Q: What does HSE06 on r2SCAN geometries give for a Ga atom (neighbours O at 1.80, 1.81, 1.84 and 1.88 Å; nearest metal In at 2.99 Å; 2.21 Å from the defect) at an O vacancy (charge +2; the missing O was bonded to 3 In and 1 Ga; nearest metals In at 2.0 Å, Ga at 2.2 Å, In at 2.4 Å, In at 2.8 Å and Zn at 3.5 Å) in a-InGaZnO4 (low density, 4.75 g/cc) (remark: such values missed their lab check; a learned potential made the glass)?
A: The ⁷¹Ga quadrupolar coupling constant C_Q is 11.9 MHz and the asymmetry parameter η of the electric field gradient tensor is 0.68.